Calculated properties

Compound; System; Method; Remark; Result
1L α-In₂Se₃; under -4% biaxial strain, relaxed from a polar initial structure, fourfold-coordinated metal at the bottom and sixfold-coordinated metal on top; HSE06 on r2SCAN+rVV10 geometries; "not checked against measurements; another form is lower than the polar one"; "OOP 2D polarization (positive when pointing up) -12.83 pC/m; change in electrostatic potential from the vacuum below to the vacuum above -1.449 V"
a CuInP2S6-type monolayer of CuInP2S6; relaxed from a polar start, dipole pointing up; PBEsol in Quantum ESPRESSO on VASP's geometries; "not checked against measurements; another form is lower than the polar one"; OOP 2D polarization (positive when pointing up) 3.660 pC/m